* Re2MoS6, 2D sheet: r2SCAN work function 4.2 eV
* SnGeBi4Se8, sheet, +2% biaxial strain in its plane: r2SCAN+D3(BJ) (remark: doubtful) work function 5.8 eV
* Sn2SeTe, 2D sheet, in the unit cell of Ge2SeTe: HSE06 (remark: doubtful: this k-mesh is coarse for a metal) work function 3.4 eV
* TiSnTeS3, 2D sheet: HISS (remark: doubtful: this k-mesh is coarse for a metal) work function 5.8 eV
* SnMoTe4, 2D sheet: optB86b-vdW (remark: doubtful) work function 4.6 eV
* niobium disulphide, 2D sheet, in-plane uniaxial ε = -1%, ⊥ shortest lattice translation: PBEsol work function 5.3 eV
* Si5P, 2D sheet: r2SCAN (remark: doubtful) work function 4.3 eV
* TaSSe, 2D sheet: r2SCAN+rVV10 (remark: doubtful) work function 5.9 eV
* AmOBr, sheet, +1.5% biaxial strain in its plane: r2SCAN (remark: doubtful) work function 5.8 eV
* TiSSe, sheet, +2% uniaxial strain in its plane, at right angles to a shortest lattice vector: HSE06 work function 5.3 eV
* Zr4Se3Te5, 2D sheet: LDA work function 5.1 eV
* ZrSnSSe3, 2D sheet, in-plane uniaxial ε = +2%, ⊥ shortest lattice translation: LDA (remark: doubtful) work function 6.0 eV
* zirconium silicon telluride, 2D sheet, uniaxial ε = +1% along the shortest lattice translation: PBEsol work function 4.8 eV
* niobium(IV) oxide, 2D sheet: PBEsol work function 5.5 eV
* ReMoS4, 2D sheet: PBEsol work function 4.4 eV
* SnInScTe4, 2D sheet: LDA (remark: doubtful) work function 4.9 eV
* HfZrTaS6, 2D sheet: r2SCAN+rVV10 (remark: doubtful) work function 5.3 eV
* cobalt dichloride, 2D sheet: PBEsol (remark: doubtful) work function 5.9 eV
* SnSeTe, 2D sheet, isotropic in-plane strain of +1%: SCAN (remark: doubtful) work function 5.6 eV
* potassium monoxide, 2D sheet, in the unit cell of Tl2O: WC work function 1.6 eV
* chromium diselenide, 2D sheet: LDA (remark: not the ground state) work function 5.4 eV
* WReSeS3, 2D sheet: r2SCAN+rVV10 (remark: doubtful) work function 4.3 eV
* ZrSnS2Se2, 2D sheet: LDA (remark: doubtful) work function 6.4 eV
* H2CoO2, 2D sheet, UUD spin structure: rev-vdW-DF2 work function 2.2 eV